Formula & Symmetry & System & Theory & Remark & Result \\
\hline
K2 Sb2 Se3 Te1 & P1 & lattice parameters set to Rb2Sb2TeSe3 values & SCAN & - & hole conductivity effective mass (directional harmonic mean) 2.454 m_e \\
Ag2 Ca1 S4 Si1 & Pmn21 & +1.5% biaxial strain parallel to (001) & r2SCAN & - & lattice constant a 8.653 Å; length of lattice vector b 6.829 Å; c-axis lattice parameter 6.327 Å; volumetric mass density 3.661 g/cm³; average nearest-neighbor distance 2.307 Å; min. S–1NN distance 2.127 Å \\
Ag1 Co1 Cu1 & I4mm & P = 8 GPa & PBEsol & - & density of states within about 0.2 eV of the Fermi energy 0.983 states/eV per atom; average Fermi velocity 3.021 10⁵ m/s; spin polarisation of the electronic states near the Fermi level -71.05 %; highest spin magnetic moment among all atomic sites 1.607 μB \\
S2 Se1 Zn3 & P63mc & - & MN15-L & - & calculated lowest direct band-gap energy E_dir 2.510 eV \\
C2 La1 Ru1 & Amm2 & - & PET-OMAD-S (machine-learned potential) & - & formation enthalpy -0.13 eV per atom \\
B1 C1 In2 Ir2 Rh4 & I4/mmm & - & PBEsol & without LO-TO splitting & ω_max(Γ) 810 1/cm \\
Co6 Nb1 Ni3 Ti2 & R3m & +0.5% biaxial strain parallel to (11-20) & HSE06 & doubtful: the average over energy may be far from the value at the Fermi level itself, and can even change the other way & density of states within about 0.4 eV of the Fermi energy 0.482 states/eV per atom \\
Hf15 Ru1 & Pm-3m & - & PET-OMat-S (machine-learned potential) & - & formation enthalpy 0.03 eV per atom \\